compound, symmetry, method, result
monoclinic KCo2ScCl8, "C2/m, No. 12", r2SCAN+U+rVV10, mean Bader basin volume (K) 22.4 Å³; mean Bader basin volume (Co) 12.9 Å³; mean Bader basin volume (Sc) 9.6 Å³; mean Bader basin volume (Cl) 31.0 Å³
triclinic C16H14CdN6S4, "P-1, No. 2", r2SCAN+rVV10, hole mass (at 8° from a) 5.5 m_e; hole mass (at 19° from the normal to the ab plane) 14 m_e; hole mass (at 19° from [01−1]) 32 m_e
monoclinic CsBeInI4, "P21/m, No. 11", r2SCAN+rVV10, field gradient Vzz (Cs) 3.24 ×10²¹ V/m²; field gradient's asymmetry (Cs) 0.00; quadrupole coupling size (Cs) 0.268 MHz; highest NQR line (Cs) 0.058 MHz; field gradient Vzz (Be) 0.041 ×10²¹ V/m²; field gradient's asymmetry (Be) 0.55
triclinic Ce3Cd2As6, "P-1, No. 2", r2SCAN meta-GGA, states at the Fermi level per eV per atom of its element (Ce 5d) 0.043; states at the Fermi level per eV per atom of its element (Ce 4f) 0.71; states at the Fermi level per eV per atom of its element (Cd 4d) 0.001; states at the Fermi level per eV per atom of its element (As 4s) 0.004; states at the Fermi level per eV per atom of its element (As 4p) 0.057
Li3N, P6/mmm, r2SCAN meta-GGA, gap slope with pressure 51.0 meV/GPa; computed gap slope with log volume -2.87 eV; computed least direct gap slope with log volume -3.12 eV; hydrostatic bulk modulus 56.3 GPa
orthorhombic Sr2VS4, "Pnn2, No. 34", r2SCAN+rVV10, mean Bader basin volume (Sr) 19.4 Å³; mean Bader basin volume (V) 10.1 Å³; mean Bader basin volume (S) 32.2 Å³
monoclinic Ba3Mn2Ge4O14, "C2, No. 5", r2SCAN+U shifted to the HSE06 gap, refractive index at 589 nm (nearly perpendicular to the bc plane) 1.83; refractive index at 589 nm (along b) 1.85; refractive index at 589 nm (at 4° from c) 1.93
tetragonal SrMgSn2, "P4/mmm, No. 123", r2SCAN meta-GGA, plasma frequency 6.02 eV; rms Fermi velocity 9.95 ×10⁵ m/s; resistivity times mean free path 14.3 ×10⁻¹⁶ Ω m²; lowest plasma frequency 5.48 eV; highest plasma frequency 6.27 eV; resistivity times mean free path along best axis 13.8 ×10⁻¹⁶ Ω m²